{"compound": "FeB-type TiSi", "space_group": "Pnma, #62", "system": "(010)-oriented surface, 7.2 Å slab", "method": "PBEsol", "mean density of states in a window of roughly ±0.2 eV centred on EF [states/eV per atom]": 0.699}
{"compound": "HfSnSe3Te", "space_group": "Cm", "system": "sheet, 2 layers", "method": "WC", "remark": "doubtful", "work function [eV]": 5.14}
{"compound": "zinc-blende InSb", "space_group": "F-43m", "system": "Hg substituting for In, 6.25% Hg", "method": "PBEsol", "a [angstrom]": 6.516, "average distance from the impurity site to the 4 nearest atoms [angstrom]": 2.779, "per-atom volume change ΔV/V0 [%]": -0.284}
{"compound": "ZrAs2", "space_group": "Pnma, #62", "system": "neutral As monovacancy (VAs) (7-fold site), 24-atom host supercell, As-rich regime", "method": "PET-MAD-S 1.6 (machine-learned potential)", "formation enthalpy [eV]": 2.33}